{"formula": "calcium dicarbide-III", "sg": "#12", "xc": "the RPA on two polymorphs", "correction by the RPA to the energy above the start [meV per atom]": 0.0, "energy above the start by the RPA [meV per atom]": 0.0}